First-principles data

compound  case  functional  average Pd–Cl bond length [Å]  average Pd–OH bond length [Å]  number of hydrogen bonds donated to outer-sphere water molecules  number of hydrogen bonds donated to the solute by outer-shell water molecules
PdCl₃(OH)²⁻ (aq)  SP-4 geometry, singlet spin state  B3LYP-D4/C-PCM with 12 explicit outer waters  2.361  2.020  1  7